trigonal RbLiSnF$_6$ (space group P312, #149), (11$\bar{2}$0) facet, 8.1 Å film by r2SCAN => electron affinity 4.0 eV
InBi3Te4 (space group I4/mmm) by PBEsol => formation energy -0.1 eV/atom
thortveitite-type Sc$_2$Ge$_2$O$_7$ (space group C2/m, #12), substitutional gallium impurity at the germanium site, 1 in 6 by HSE06 (remark: doubtful: it includes the strain energy of another functional's geometry) => substitution energy 2.9 eV
tetragonal Ba$_5$Ga (space group P4/mmm, #123), (110) facet, 5.8 Å film by r2SCAN+SOC (remark: doubtful: it includes the strain energy of another functional's geometry) => surface energy 0.3 J/m2
hexagonal TiB$_2$, substitutional sulfur impurity at the boron site, 1 in 16 by TM => density of states within about 0.4 eV of the Fermi level 0.265 states/eV per atom
tetragonal CrCuAl$_2$ (space group P4/mmm, #123), substitutional manganese impurity at the chromium site, 1 in 8 by HSE06 (remark: doubtful: it includes the strain energy of another functional's geometry) => substitution energy -0.4 eV
Pt2Au13 (space group P-1), neutral O interstitial, 30-atom cell by r2SCAN => largest shift of a host atom 0.432 Å
orthorhombic InAl$_4$As$_3$Sb$_2$ (space group Imm2, #44), (010) facet, 8.4 Å film by HSE06 => surface energy 0.6 J/m2
SrMgAg5, (100) film, about 7 Å thick by MVS => work function 3.9 eV
Sr3Co2O4Cl2 (space group I4/mmm) by r2SCAN => density of states within about 0.4 eV of the Fermi level 0.318 states/eV per atom, spin polarisation near the Fermi level -68.85 %, largest spin moment on one atom 2.230 μB
rhombohedral FeCo$_2$Ni (space group R3m, #160), (11$\bar{2}$0) facet, 4.9 Å film by PBEsol => net magnetic moment 1.7 μB/atom
orthorhombic Si$_2$CSn (space group Fmm2, #42), (100) facet, 9.2 Å film by HISS (remark: doubtful: it includes the strain energy of another functional's geometry) => surface energy 1.2 J/m2
BaAgCuSb$_2$, (100) thin film, about 7 Å thick (on the ordered crystal's own axes), with Au for the outermost Cu by HSE06 => density of states within about 0.2 eV of the Fermi level 0.311 states/eV per atom
Ru4Cu3Al7 (space group P4/mmm), Ga substituting for Al (site 3 of 4), 14.3% Ga by r2SCAN => density of states within about 0.4 eV of the Fermi level 0.325 states/eV per atom
Ta2AlC MAX phase (space group P63/mmc), Re substituting for Al, 1 in 8 by rVV10 => density of states within about 0.4 eV of the Fermi level 0.387 states/eV per atom
hexagonal Hf$_5$Si$_4$ (space group P6$_3$/mcm, #193), substitutional arsenic impurity at the silicon site (8-fold site), 12.5% As by r2SCAN => lattice constant a 8.121 Å, lattice constant c 5.584 Å, mean distance from the doped site to its 8 nearest neighbours 2.671 Å, change in volume per atom 0.739 %